Calculated properties

At the LDA level, $\mathrm{Al_{Sn}}$ (site 3 of 7) in Sn$_{7}$Ge$_{3}$Si$_{4}$ (space group Cm, no. 8) (sublattice concentration 1/21) shows a density of states within about 0.4 eV of the Fermi level of 0.158 states/eV per atom.
According to SOGGA, $\mathrm{Pt_{Au}}^{×}$ (site 1 of 2) in Y-Pt-Au compound YPtAu$_{2}$ (space group I$\bar{4}$m2, no. 119) (36-atom supercell) has a density of states within about 0.4 eV of the Fermi level of 0.319 states/eV per atom.
According to HSE06, Al substituting for Co in Ta4RhCo (space group P4/mcc) (1 in 4) has a density of states within about 0.4 eV of the Fermi level of 0.635 states/eV per atom.
According to r2SCAN+SOC, $\mathrm{As_{S}}$ (site 1 of 3) in Sn$_{3}$WS$_{5}$Se$_{3}$ (space group Cm, no. 8) (sublattice concentration 1/10) has a density of states within about 0.4 eV of the Fermi level of 0.270 states/eV per atom.
According to rev-vdW-DF2, the Mg-Pt-Pd compound Mg$_{2}$Pt$_{3}$Pd$_{8}$ (space group P$\bar{1}$, no. 2) has a density of states within about 0.4 eV of the Fermi level of 1.083 states/eV per atom.
According to PBEsol, $\mathrm{Bi_{Sn}}$ (site 1 of 2) in Si$_{2}$GeSn (space group R3m, no. 160) (sublattice concentration 1/8) has a density of states within about 0.4 eV of the Fermi level of 0.184 states/eV per atom.
At the PBEsol level, the Tl-Al compound Tl$_{8}$Al (space group C2/m, no. 12) shows a density of states within about 0.4 eV of the Fermi level of 0.444 states/eV per atom.
According to r2SCAN, $\mathrm{Pt_{Co}}$ (site 5 of 7) in Co-Ni-Cu compound Co$_{7}$NiCu$_{4}$ (space group P3m1, no. 156) (dopant: Pt, 3.57%) has a density of states within about 0.4 eV of the Fermi level of 0.674 states/eV per atom, a spin polarisation near the Fermi level of -57.64 %, a net spin moment of the cell of 48.29 μB and a largest spin moment on one atom of 1.838 μB.